{"formula": "the reaction O2* → 2 O* on Rh(211) precovered with 2.8 CH2CHCH2 per nm²", "case": "1.07 nm² cell", "xc": "optB88-vdW//rev-vdW-DF2", "remark": "the same calculation in rev-vdW-DF2 missed its lab check on clean surfaces' barriers; the layer rearranges into a higher form than its reference, and a lower one may exist", "reverse barrier referenced to the products adsorbed separately [eV]": 2.35}
{"formula": "HCOOH* → HCOO* + H* on Ru(0001) at an hfac precoverage of 1.3 nm⁻²", "case": "1.59 nm² cell, hfac: hexafluoroacetylacetonate", "xc": "r²SCAN+rVV10//rev-vdW-DF2", "remark": "the same calculation in rev-vdW-DF2 missed its lab check on clean surfaces' barriers", "reverse barrier referenced to the products adsorbed separately [eV]": 1.63}
{"formula": "oxygen loss from adsorbed HCHO (HCHO* → CH2* + O*) on the Ir(111) slab carrying 1.9 preadsorbed C5H4Me groups per nm²", "case": "1.61 nm² cell", "xc": "RPBE//rev-vdW-DF2", "remark": "an adsorbed state may be short-lived", "reverse barrier referenced to the products adsorbed separately [eV]": 1.08}
{"formula": "surface reaction SiH3CH3(a) → SiH2CH3(a) + H(a) on the Si termination of NbSi2(10-12) in the presence of 13.7 preadsorbed Si atoms per nm²", "case": "1.53 nm² cell", "xc": "RPBE//rev-vdW-DF2", "remark": "the layer has a lower arrangement that the search missed", "reverse barrier referenced to the products adsorbed separately [eV]": 1.76, "apparent activation energy relative to the gas-phase reactant [eV]": 1.08}
{"formula": "CH3CH2OH(ads) → CH3CHOH(ads) + H(ads) on Mo(110) at a (CH3)3CN precoverage of 2.9 nm⁻²", "case": "1.75 nm² cell", "xc": "RPBE//rev-vdW-DF2", "reverse barrier referenced to the products adsorbed separately [eV]": 1.01}
{"formula": "reaction SiH3Cl* → SiH2Cl* + H* on Ru/Si-terminated CsCl-type RuSi(110) precovered with 7.2 Cl per nm²", "case": "0.97 nm² cell", "xc": "RPBE//rev-vdW-DF2", "remark": "the surface itself rearranges; the layer rearranges into a higher form than its reference, and a lower one may exist", "reverse barrier referenced to the products adsorbed separately [eV]": 0.49, "apparent activation energy relative to the gas-phase reactant [eV]": 0.72, "ΔΔE_TS (covered − clean, each vs. gas phase) [eV]": 1.27}
{"formula": "reaction Si2H6* → SiH3SiH2* + H* on Si-terminated IrSi(011) (axes b < a < c) precovered with 4.4 PF3 per nm²", "case": "1.57 nm² cell", "xc": "r²SCAN+rVV10//rev-vdW-DF2", "remark": "the same calculation in rev-vdW-DF2 missed its lab check on clean surfaces' barriers; the surface itself rearranges; a bond is so stretched that an adsorbate may be little more than its pieces; the saddle has no imaginary mode on a rigid slab", "reverse barrier referenced to the products adsorbed separately [eV]": 1.10}
{"formula": "SiH2I2* → SiHI2* + H* on the Si-terminated TaSi2(10-12) surface with 7.9 CH3O/nm² preadsorbed", "case": "1.53 nm² cell", "xc": "optB88-vdW//rev-vdW-DF2", "remark": "the same calculation in rev-vdW-DF2 missed its lab check on clean surfaces' barriers; the surface itself rearranges; the layer rearranges into a lower form than its reference; the layer has a lower arrangement that the search missed; counts from the reactant's rearranged layer; the top may be too high, as its layer is in a higher form than the reactant's; the search may have missed a lower arrangement of the layer; may include a further rebuilding of the surface", "reverse barrier referenced to the products adsorbed separately [eV]": 1.47}
{"formula": "decomposition of adsorbed Si3H8 to adsorbed SiH3SiH2SiH2 and adsorbed H on silicon-terminated tetragonal WSi2(112) with 9.6 extra silicon atoms preadsorbed per square nanometer", "case": "1.24 nm² cell", "xc": "RPBE//rev-vdW-DF2", "remark": "the surface itself rearranges", "reverse barrier referenced to the products adsorbed separately [eV]": 1.37}
{"formula": "dissociation of adsorbed SiH3Cl into SiH3* and Cl* on the Ni/Si-terminated (111) surface of NiSi at an EtCp precoverage of 1.9 nm⁻²", "case": "1.54 nm² cell", "xc": "RPBE//rev-vdW-DF2", "reverse barrier referenced to the products adsorbed separately [eV]": 1.62, "apparent activation energy relative to the gas-phase reactant [eV]": 0.46}
{"formula": "the reaction Mo(CH3NCH2)* → Mo* + CH3NCH2* on Si-terminated Mo3Si(110) precovered with 17.7 Si per nm²", "case": "1.35 nm² cell", "xc": "r²SCAN+rVV10//rev-vdW-DF2", "remark": "the same calculation in rev-vdW-DF2 missed its lab check on clean surfaces' barriers; the surface itself rearranges; an adsorbed state may be short-lived; the barrier may be too high, as the path starts above the reactants' lowest state; the search may have missed a lower arrangement of the layer; only an estimate, as no saddle converged", "reverse barrier referenced to the products adsorbed separately [eV]": 1.83}
{"formula": "surface reaction SiH3Cl* → SiH2Cl* + H* on nickel-terminated δ-Ni2Si(100) (axes b < a < c) precovered with 13.4 silicon atoms/nm²", "case": "1.05 nm² cell", "xc": "RPBE//rev-vdW-DF2", "remark": "the surface itself rearranges", "reverse barrier referenced to the products adsorbed separately [eV]": 1.97, "apparent activation energy relative to the gas-phase reactant [eV]": 0.85}
{"formula": "the reaction SiH3Cl* → SiH2Cl* + H* on Co/Si-terminated CoSi(100) precovered with 0.6 iPr-dad per nm²", "case": "1.56 nm² cell, iPr-dad: 1,4-diisopropyl-1,4-diazabutadiene", "xc": "rev-vdW-DF2", "remark": "this method missed its lab check on clean surfaces' barriers", "reverse barrier referenced to the products adsorbed separately [eV]": 0.64, "apparent activation energy relative to the gas-phase reactant [eV]": -1.41}
{"formula": "the reaction H2* → 2 H* on Al-terminated Al3Ta(110) precovered with 15.8 Ta per nm²", "case": "1.4 nm² cell", "xc": "r²SCAN+rVV10//rev-vdW-DF2", "remark": "the same calculation in rev-vdW-DF2 missed its lab check on clean surfaces' barriers", "reverse barrier referenced to the products adsorbed separately [eV]": 2.07, "apparent activation energy relative to the gas-phase reactant [eV]": -0.48}
{"formula": "the reaction Si2H6* → SiH3SiH2* + H* on Si-terminated NiSi2(111) precovered with 5.2 CH2CHCH2 per nm²", "case": "1.15 nm² cell", "xc": "rev-vdW-DF2", "remark": "this method missed its lab check on clean surfaces' barriers; the surface itself rearranges; the layer rearranges into a higher form than its reference, and a lower one may exist; the layer has a lower arrangement that the search missed; counts from the reactant's rearranged layer; the search may have missed a lower arrangement of the layer", "reverse barrier referenced to the products adsorbed separately [eV]": 1.80}